Computed values

We ran transition-state theory on optB88-vdW//r2SCAN+rVV10 (no better than guessing on published processes) on the initial uptake of bis(ethylcyclopentadienyl)ruthenium after the inhibitor 1,3-dimethylimidazol-2-ylidene (100 Pa; a layer with a one-molecule gap in each cell wherever it stays) on bare Ru(0001) versus methylated amorphous SiO2 (a model of SiOCH), with 2.8 Si-CH3 and 1.4 OH per nm² (precursor at 10 Pa) (remark: r2SCAN+rVV10 missed its lab check on sticking probabilities; first steps on ideal surfaces, not a film's selectivity; one patch of a glass that a learned potential made; the slab may have a lower form; this approach missed its lab check on selectivity; uptake on Ru(0001) is rough; uptake on SiOCH may be too high) and found that its base-10 logarithm of the uptake rate on Ru(0001) relative to SiOCH at 250 °C is 10.0 and its base-10 logarithm of the uptake rate on Ru(0001) relative to SiOCH at 350 °C is 7.6.